Simulation summary

hexagonal Na<sub>3</sub>Sb, (0001) surface plane, 14.3 Å slab | r²SCAN | nearest-neighbor distance averaged over all atoms: 3.094 Å | film thickness measured between the outermost atomic centers: 12.41 Å | separation of the closest pair of atoms: 3.071 Å
iron selenide FeSe (space group P4/nmm, tetragonal), isolated sheet, 3 layers thick | rev-vdW-DF2 (remark: doubtful) | nearest-neighbor distance averaged over all atoms: 2.299 Å | thickness excluding van der Waals radii: 13.81 Å | mean interlayer spacing ⟨d⟩: 5.501 Å
RuPt intermetallic (space group P-6m2, hexagonal), (11-20) surface plane, 6.8 Å slab | r²SCAN | nearest-neighbor distance averaged over all atoms: 2.585 Å | film thickness measured between the outermost atomic centers: 5.386 Å | separation of the closest pair of atoms: 2.514 Å
Ga<sub>2</sub>NAs, (11-20)-oriented slab, approximately 7 Å thick, indexed in the ordered unit cell, with Sb on the outermost As sites | GGA-PBEsol | nearest-neighbor distance averaged over all atoms: 2.053 Å | thickness excluding van der Waals radii: 7.178 Å | substituent–host nearest-neighbor distance in the film: 2.565 Å
vanadium boride V<sub>3</sub>B<sub>4</sub> (space group Immm, orthorhombic), (100) surface plane, 4.4 Å slab | GGA-PBEsol | nearest-neighbor distance averaged over all atoms: 1.928 Å | film thickness measured between the outermost atomic centers: 2.957 Å | separation of the closest pair of atoms: 1.708 Å
tetragonal LaC<sub>2</sub>, (001) surface plane, 9.8 Å slab | r²SCAN | nearest-neighbor distance averaged over all atoms: 1.709 Å | film thickness measured between the outermost atomic centers: 7.821 Å | separation of the closest pair of atoms: 1.282 Å
clinocervantite (SbO<sub>2</sub>), (001) surface plane, 11.7 Å slab | GGA-PBEsol (remark: doubtful: the cells may differ in a second way, such as a distortion that only some of them made, so their differences needn't come from the stated change) | nearest-neighbor distance averaged over all atoms: 2.014 Å | separation of the closest pair of atoms: 1.969 Å
rock-salt NbC (space group Fm-3m, cubic), (001) surface plane, 9.0 Å slab | GGA-PBE | nearest-neighbor distance averaged over all atoms: 2.145 Å | film thickness measured between the outermost atomic centers: 6.799 Å | separation of the closest pair of atoms: 2.050 Å
In<sub>6</sub>Se<sub>5</sub>S (space group Cm, monoclinic), isolated sheet, 2 layers thick | r2SCAN+D3(BJ) | nearest-neighbor distance averaged over all atoms: 2.614 Å | thickness excluding van der Waals radii: 13.80 Å | mean interlayer spacing ⟨d⟩: 8.421 Å
ordered Ga<sub>0.2</sub>Al<sub>0.8</sub>As (space group Cm, monoclinic), (010) surface plane, 6.0 Å slab | r²SCAN | nearest-neighbor distance averaged over all atoms: 2.435 Å | film thickness measured between the outermost atomic centers: 4.472 Å | separation of the closest pair of atoms: 2.417 Å
NiRu intermetallic (space group P4/mmm, tetragonal), (110) surface plane, 5.4 Å slab | GGA-PBEsol | nearest-neighbor distance averaged over all atoms: 2.502 Å | film thickness measured between the outermost atomic centers: 3.521 Å | separation of the closest pair of atoms: 2.489 Å
AgThPO, (100)-oriented slab, approximately 8 Å thick, indexed in the ordered unit cell, with Hf on the outermost Th sites | GGA-PBEsol | nearest-neighbor distance averaged over all atoms: 2.320 Å | thickness excluding van der Waals radii: 5.947 Å | substituent–host nearest-neighbor distance in the film: 1.916 Å
InTa<sub>4</sub>Te<sub>4</sub>Se<sub>4</sub> (space group F-43m, cubic), (001) surface plane, 11.2 Å slab | GGA-PBE | nearest-neighbor distance averaged over all atoms: 2.630 Å | film thickness measured between the outermost atomic centers: 9.064 Å | separation of the closest pair of atoms: 2.474 Å
AlIn<sub>2</sub>P<sub>2</sub>As (space group P3m1, trigonal), (11-20) surface plane, 4.1 Å slab | GGA-PBEsol | nearest-neighbor distance averaged over all atoms: 2.421 Å | film thickness measured between the outermost atomic centers: 2.858 Å | separation of the closest pair of atoms: 2.301 Å
D022 NbPd3 (space group I4/mmm), (100) surface, 5.8 Å film | GGA-PBEsol | nearest-neighbor distance averaged over all atoms: 2.682 Å | film thickness measured between the outermost atomic centers: 3.880 Å | separation of the closest pair of atoms: 2.652 Å
InBi intermetallic, (110)-oriented slab, thickness of about 10 Å, with substitution of the outermost Bi by P | GGA-PBE | nearest-neighbor distance averaged over all atoms: 2.707 Å | thickness excluding van der Waals radii: 6.852 Å | substituent–host nearest-neighbor distance in the film: 2.567 Å